Simulation summary

Crystal  Space group  Theory  Remark  Configurational energy (P-4m2 ordering taken as zero) [meV per atom]
HgCdSeTe  Fmm2  LDA  doubtful: it includes the strain energy of another functional's geometry  -0.508